## amorphous SiO<sub>2</sub> surface with Si-CH<sub>3</sub> species at an areal density of 4.1 nm⁻², surface C atom (bonded to 3 H, and to C of the adsorbate; 1.2 Å below the adsorbate-free surface's top heavy atom) beside reacted tBuCOOH (turned into C6H13O2 (with CH3 from the slab, on Si)), coverage 0.69 per nm²
r²SCAN+rVV10 results
remark: one small patch, and a learned potential made the glass; other products may be lower
bond length C-H: 1.09 Å
bond length C-C (to the adsorbate): 1.51 Å

## Al1 Pt1 in P2<sub>1</sub>3, isolated 1.22 nm thick (100) slab, 10 atomic layers, both faces Al/Pt-terminated and cut 0.92 Å above the next Al/Pt layer
PBEsol on rescaled r²SCAN geometries results
remark: not checked against measurements
excess energy over the bulk crystal (0 K): 0.245 eV/atom
excess energy per nominal surface area (0 K): 1.66 J/m²

## the gas-phase dissociative ionization e⁻ + C6F12O → CF3CFC(O)CF2CF3 + CF3⁺ + 2 e⁻, parent molecule: perfluoro(2-methyl-3-pentanone)
B2GP-PLYP-D3(BJ)//ωB97X-D3(BJ) results
remark: this method's mean absolute error is over its lab check's limit
thermochemical threshold energy at 0 K: 12.41 eV

## wurtzite Al<sub>0.67</sub>Sc<sub>0.33</sub>N with substitutional Ca (4.17% of cations) and substitutional O (4.17% of anions), stress-free, one quasi-random Al30Sc16Ca2N46O2 cell, single domain
HSE results
remark: the same calculation in r2SCAN+rVV10 missed its lab check
piezoelectric constant d33: 32.3 pm/V
piezoelectric constant d31: -11.2 pm/V
piezoelectric constant d15: -2.1 pm/V
piezoelectric constant d33,f of a clamped film (along c): 16.11 pm/V

## elementary step CHCH<sub>2</sub>OH* + * → CCH<sub>2</sub>OH* + H* on Ru(0001)
rev-vdW-DF2 results
remark: not checked against measurements
reaction energy (each species adsorbed separately): -0.48 eV

## (In, Nb) co-doped monoclinic HfO<sub>2</sub> (P21/c) with 3.12% In and 3.12% Nb on the cation sites, stress-free, one quasi-random Hf30InNbO64 cell
r²SCAN+rVV10 results
remark: not checked against measurements
energy relative to the polar Pca21 phase: -41.2 meV per formula unit

## low-density amorphous InGaZnO<sub>4</sub> (4.75 g/cm³), O atom (bonded to 3 In; 3.43 Å from the defect) at interstitial H (charge -1; as H on metal; nearest metals In at 1.8 Å, Ga at 3.0 Å, Ga at 3.0 Å, In at 3.0 Å and Zn at 3.1 Å)
HSE06 on r²SCAN geometries results
remark: such values missed their lab check; a learned potential made the glass; usually not the lowest form at this charge
quadrupole coupling C_Q of ¹⁷O: 5.31 MHz

## gas-phase ion-pair formation e⁻ + Rh(MeCp)(C2H4) → Rh(MeCp)⁻ + C2H4⁺ + e⁻
ωB97M-V//ωB97X-D3(BJ) results
remark: not checked against measurements
thermochemical threshold energy at 0 K: 11.50 eV

## acetic acid adsorbed on TiN(111), with a full layer of O in the places of the next N, and H on one O in three, coverage 1.08 per nm², intact
rev-vdW-DF2 results
remark: not checked against measurements; an idealized termination
adsorption energy (negative if bound): -0.89 eV

## Ta<sub>2</sub>O<sub>5</sub> with an amorphous structure, one H2O molecule, at one cell's bottleneck, in a ring of 6 Ta and 6 O atoms, centred 0.98 Å from the nearest atom of the undisturbed glass, closest contact H to O 1.75 Å
r²SCAN+rVV10 results
remark: a learned potential made the glass; bonds of the glass change; for the intact gas, which may also react with the glass; a lower path may be missing; the top is approximate, as no saddle converged
length of the hop over the barrier: 2.8 Å
largest net move of an atom of the glass in the hop over the barrier: 1.0 Å
barrier of that single hop from its shallower side (at coarser settings): 0.31 eV
barrier of that single hop from its deeper side (at coarser settings): 0.97 eV

## Ir, Ir-vacancy-assisted migration of Ir-site Ru, path: the lowest for long-range travel
GGA-PBEsol results
migration barrier: 2.95 eV

## [VO(O<sub>2</sub>)(OH)(H<sub>2</sub>O)<sub>3</sub>] in water, distorted pentagonal bipyramidal, singlet, ligand bound by 2 O; ligand, in any protonation state: peroxide
ωB97M-V/SMD//B3LYP-D4 with no outer waters results
intrinsic atomic orbital charge on V: 1.41 e
intrinsic atomic orbital charge on the O2 ligand: -0.85 e
intrinsic atomic orbital charge on the oxo ligand: -0.49 e
intrinsic atomic orbital charge on the hydroxide ligand: -0.50 e
mean intrinsic atomic orbital charge per water ligand: 0.14 e
intrinsic atomic orbital charge on the most positive H: 0.434 e

## a 3-atom Cu cluster on bare monoclinic HfO2(-111), unreacted with the surface
rev-vdW-DF2 results
remark: the same calculation in r2SCAN+rVV10 missed its lab check; the heaped form may be barely stable, or a saddle
energy of the heaped or upright form less the flat-lying form: 0.28 eV

## inward hopping of H atoms at the stepped (321) facet of Mo, the most weakly bound atom of an adsorbed layer of 14.4 H atoms/nm² (8 per cell), with the others left on the surface, from its most stable site up to 2.15 Å deep to that 2.15 to 4.3 Å deep
RPBE on rescaled rev-vdW-DF2 geometries results
remark: not checked against measurements
overall barrier (without zero-point energy): 0.48 eV

## S substituting for one Pd atom in the first layer of the Pd(100) surface, S relaxes off the site
r²SCAN+rVV10 on rescaled rev-vdW-DF2 geometries results
remark: the same calculation in rev-vdW-DF2 missed its lab check on pure metals
substitution energy (S taken from gaseous H2S minus H2, Pd returned to solid Pd): -1.58 eV
segregation energy (from the like site 3.9 Å deep, negative if this site is favored): -1.55 eV

## amorphous In-Ga-Zn-O (In:Ga:Zn = 1:3:6), O atom (bonded to 2 In and 2 Zn at 2.01 to 2.25 Å), defect-free, quenched sample 4
r²SCAN with semicore states results
remark: such values missed their lab check; a learned potential made the glass
quadrupole coupling C_Q of ¹⁷O: -1.47 MHz

## Ni2Si in Pnma, interstitial C, under 1 bar each of CH4 and H2, if no compound forms
RPBE on rescaled r²SCAN geometries results
remark: not checked against measurements
log10 of the solubility in C atoms per host atom (100 °C): -45.2
log10 of the solubility in C atoms per host atom (400 °C): -23.0
log10 of the solubility in C atoms per host atom (800 °C): -12.5

## gas-phase DEA reaction RhF(CO)<sub>2</sub> + e⁻ → Rh(CO)<sub>2</sub> + F⁻
r²SCAN-D4//ωB97X-D3(BJ) results
remark: not checked against measurements
thermochemical threshold energy at 0 K: 1.29 eV

## clean Co(0001) surface, reaction C2H3O2* → C2H3O* + O* at a full inhibitor layer of acetic acid (bound by AcOH → C2H3O2* + ½ H2; 6.8 per nm²), 1.47 nm² cell
transition-state theory on r²SCAN+rVV10 results
remark: this method missed its lab check on layers' densities and losses; other bonds change too; the products may lie far above their lowest places
log10 of the reverse rate constant in s⁻¹ (250 °C): 12.1

## association complex formed by Al(CH<sub>3</sub>)<sub>2</sub>Cl and AlH<sub>3</sub> in the gas phase before they exchange ligands to yield AlH(CH<sub>3</sub>)Cl and AlH<sub>2</sub>(CH<sub>3</sub>), singlet
PW6B95-D3(BJ)//ωB97X-D3(BJ) results
remark: not checked against measurements
enthalpy at 298 K relative to the separated reactants: -137.5 kJ/mol

## polar orthorhombic (Pca21) Hf0.5Zr0.5O2 with Cd on 6.25% of the cation sites and compensating vacancies on 3.12% of the O sites, stress-free, one quasi-random Hf15Zr15Cd2O62 cell, single domain, axis 1 the long one and 3 along the polarization as counted from fluorite
r²SCAN results
remark: not checked against measurements
elastic constant C11: 344 GPa
elastic constant C22: 365 GPa
elastic constant C33: 373 GPa
elastic constant C23: 127 GPa
elastic constant C13: 113 GPa
elastic constant C12: 137 GPa

## clean Cu(111) surface, N atom (bonded to 2 N, and to Cu of the surface) of intact adsorbed benzotriazole, coverage 1.14 per nm²
PBEsol ΔSCF on r²SCAN+rVV10 geometries results
remark: not checked against measurements
core-level N 1s binding-energy shift (relative to N bonded to 2 N in gaseous benzotriazole, after adding the adsorbate-free surface's work function): -1.11 eV

## wurtzite CoO(0001) with 5.7 bridging OH per nm² (a model of cobalt's native oxide), reaction O-H* + HfCl4 → O-HfCl3* + HCl, 1.40 nm² cell
r²SCAN+rVV10 results
remark: other bonds change too; the saddle covers only an earlier part of the step; the saddle covers only part of the step
H-Cl distance at the transition state (a bond that the reaction forms): 1.80 Å
Hf-O distance at the transition state (a bond that the reaction forms): 2.01 Å
O-H distance at the transition state (a bond that the reaction breaks): 1.03 Å
lower bound on the transition state's imaginary frequency: 74 cm-1

## La–O bond scission on electron attachment to gas-phase LaO giving La⁻ and neutral O
ωB97M-V//ωB97X-D3(BJ) results
remark: not checked against measurements; an atom's spin-orbit lowering may be too small
thermochemical threshold energy at 0 K: 7.50 eV